DFT results

## Mo2TcGe3Si3 (Cmme)
r2SCAN meta-GGA results
compression modulus: 184 GPa

## tetragonal Ba2La3Zn4 (I4/mmm)
r2SCAN+rVV10 results
crystallographic density D_x: 5.72 g/cm3
energy relative to competing phases: 33 meV/atom
crystal binding energy relative to isolated atoms: 2.89 eV atom⁻¹
density of states at the Fermi level: 0.81 per eV per atom

## tetragonal CaTbTl2(100) surface (P4/mmm)
RPBE results
ΔE_ads of undissociated N2 at the RPBE level: -0.69 eV

## cubic Cs2AgYF6 (Fm-3m)
r2SCAN+rVV10 results
crystallographic density D_x: 4.99 g/cm3
energy relative to competing phases: 10 meV/atom
crystal binding energy relative to isolated atoms: 4.67 eV atom⁻¹

## ZrCl3 (C2/m)
HSE06 hybrid DFT results
calculated band gap E_g: 1.27 eV

## tetragonal Li2PbGeTe4 (I-42m)
r2SCAN+rVV10 results
heat of formation: -0.55 eV atom⁻¹

## monoclinic MnIn(PO4)2 (C2/m)
r2SCAN+U results
crystallographic density D_x: 4.34 g/cm3
energy relative to competing phases: 7 meV/atom

## orthorhombic YCoAl(101) surface (Pnma)
RPBE results
E_ad of N using RPBE: -1.18 eV

## β-NiGa
r2SCAN meta-GGA results
compression modulus: 178 GPa

## orthorhombic Ba6ZnSnO2 (Amm2)
r2SCAN meta-GGA results
magnetic moment: 0.00 Bohr magnetons per atom

## hexagonal ScTiN2(10-10) surface (P63/mmc)
r2SCAN meta-GGA results
surface energy per unit area: 1.86 J/m²

## orthorhombic Cs2MgTiO4(010) surface (Pca21)
r2SCAN+rVV10 results
surface energy per unit area: 0.78 J/m²

## monoclinic V2O3(SO4)2 (P21/c)
HSE06 hybrid DFT results
calculated band gap E_g: 3.82 eV

## monoclinic Na4B2O5 (C2/c)
HSE06 hybrid DFT results
calculated band gap E_g: 5.07 eV

## rhombohedral ScBe4C2N (R3m), neutral vacant nitrogen site, N-rich
r2SCAN meta-GGA results
energy of formation: 4.68 eV

## monoclinic NaCo3O6(001) surface (C2/m)
r2SCAN+U+rVV10 results
IP: 4.44 eV

## orthorhombic CaLu2HfSe6 (Cmcm), neutral vacant selenium site, Se-rich
r2SCAN meta-GGA results
energy of formation: 4.61 eV

## monoclinic TiTa3Si2(101) surface (P21/m)
r2SCAN meta-GGA results
workfunction: 4.19 eV

## monoclinic Ce2ZnZr5N10 (Cm)
r2SCAN meta-GGA results
crystallographic density D_x: 6.73 g/cm3
energy relative to competing phases: 16 meV/atom
crystal binding energy relative to isolated atoms: 6.37 eV atom⁻¹

## orthorhombic K40BiCu7O16Se8 (Imm2)
HSEsol results
calculated electronic band gap E_g with SOC included: 1.51 eV
crystallographic density D_x: 2.68 g/cm3
energy relative to competing phases: 22 meV/atom

## AlB2-type titanium diboride
revTPSS results
magnetic moment: 0.00 Bohr magnetons per atom

## hexagonal SrBeSi (P63/mmc)
r2SCAN meta-GGA results
compression modulus: 59 GPa

## trigonal GeSb7Te4 (P-3m1)
r2SCAN+rVV10 results
atomic volume: 29.4 Å³/atom

## monoclinic Ti6Al2Ge4C3(001) surface (C2/c)
r2SCAN meta-GGA results
surface energy per unit area: 1.48 J/m²

## orthorhombic platinum monogermanide (PtGe) (Cmc21)
r2SCAN meta-GGA results
crystallographic density D_x: 13.01 g/cm3
crystal binding energy relative to isolated atoms: 5.22 eV atom⁻¹
density of states at the Fermi level: 0.36 per eV per atom

## triclinic Fe7Co4Ga(20-1) surface (P-1)
r2SCAN meta-GGA results
surface energy per unit area: 2.42 J/m²

## Na4In3GaGe4Se16 (P-4)
r2SCAN+rVV10 results
compression modulus: 23 GPa

## tetragonal MgPt2Sn3(101) surface (P42/mcm)
r2SCAN meta-GGA results
workfunction: 4.47 eV

## tetragonal Ca2Ge7O16 (P-4b2)
r2SCAN meta-GGA results
crystallographic density D_x: 4.66 g/cm3
energy relative to competing phases: 2 meV/atom
crystal binding energy relative to isolated atoms: 5.19 eV atom⁻¹

## Sc5MgAl4 (P4/mmm)
r2SCAN meta-GGA results
atomic volume: 19.9 Å³/atom

## TbGa3 (P63/mmc)
r2SCAN meta-GGA results
compression modulus: 79 GPa

## AlReO4 (C2/m)
r2SCANh results
magnetic moment: 0.00 Bohr magnetons per atom